Calculated properties

r2SCAN meta-GGA run on GeLiZn₂ (Fm3̄m) finished: rms electron velocity at the Fermi level = 10.36 10⁵ m/s, intraband plasma frequency for a-axis polarisation = 8.07 eV, Drude plasma frequency for E ∥ b = 8.07 eV, unscreened plasma frequency along c = 8.07 eV